Calculated properties

Formula & Space group & Method & Result \\
\hline
schreibersite (Fe3P) & - & r2SCAN & calculated Eg 0.00 eV \\
Zn24Ga24AsO24N23 & Cm & r2SCAN & magnetic moment 0.00 μB per atom \\